Calculated properties

At the HSE06 level, a neutral O self-interstitial (O_i) in MgZrGe2O7 (C2) (33-atom supercell) shows a largest displacement magnitude among host-lattice atoms of 0.272 Å.
At the r²SCAN+D4 level, a neutral Bi-site vacancy (VBi) (site 2 of 2) in ordered Cs0.5Rb0.5MgBi (P4mm) (relative to the pure elements, supercell of 48 atoms) (remark: doubtful: it includes the strain energy of another functional's geometry) shows a defect formation enthalpy ΔH_f of 3.5 eV.
According to r²SCAN+D4, a neutral Te-site vacancy (VTe) in ordered Cs1.5Rb0.5Te (P-4m2) (relative to the pure elements, supercell of 24 atoms) has a defect formation enthalpy ΔH_f of 4.1 eV.
According to HSE06, a neutral B vacancy in Ca2Rh6B (Fm-3m) (36-atom cell) has a density of states N(E) averaged over approximately E_F ± 0.4 eV of 0.490 states/eV per atom.